{"compound": "K2SbNbO6", "space_group": "Amm2", "system": "N substitutional on O (N_O) (next to 2 Nb), doped with 16.7% nitrogen", "method": "PBEsol", "lattice constant a [Å]": 7.977, "lattice constant b [Å]": 5.680, "lattice constant c [Å]": 5.693, "mean distance from the doped site to its 2 nearest neighbours [Å]": 2.022, "change in volume per atom [%]": 1.839}
{"compound": "ordered In0.5Ga0.5Te", "space_group": "P2/m", "method": "PBE", "lattice constant a [Å]": 7.411, "lattice constant b [Å]": 4.406, "lattice constant c [Å]": 10.51, "density [g/cm³]": 6.387, "mean distance to the nearest neighbour [Å]": 3.001, "β of the conventional cell [°]": 90.49}